Simulation summary

At the DFT (r2SCAN) level, ScCu2P2 in P-3m1 shows a Re εr at 633 nm wavelength of 4.1 and an imaginary part of the dielectric function at 633 nm of 9.1.
According to r²SCAN+rVV10, LaPtSb in P63/mmc has a Re εr at 633 nm wavelength of 6.2 and an imaginary part of the dielectric function at 633 nm of 18.
According to DFT (r2SCAN), Mg8RuIr2 in No. 71 has a Re εr at 633 nm wavelength of -1.6 and an imaginary part of the dielectric function at 633 nm of 22.
At the DFT (r2SCAN) level, LaYGa3 in No. 63 shows a Re εr at 633 nm wavelength of 0.01 and an imaginary part of the dielectric function at 633 nm of 16.
According to DFT (r2SCAN), MgPtAl in P-62m has a Re εr at 633 nm wavelength of -15 and an imaginary part of the dielectric function at 633 nm of 22.
According to DFT (r2SCAN), NbWMoCr in No. 216 has a Re εr at 633 nm wavelength of 3.5 and an imaginary part of the dielectric function at 633 nm of 26.
At the DFT (r2SCAN) level, Ca3Cu2Zn4 in No. 12 shows a Re εr at 633 nm wavelength of -14 and an imaginary part of the dielectric function at 633 nm of 12.
According to DFT (r2SCAN), BaMgSn in No. 129 has a Re εr at 633 nm wavelength of 15 and an imaginary part of the dielectric function at 633 nm of 25.